Calculations on SrCa2As2P [Amm2] with DFT-LDA (remark: doubtful: it includes the strain energy of another functional's geometry) yield an energy of mixing from Ca3As2P and Sr3As2P in the P-62m structure of 12.39 meV/atom.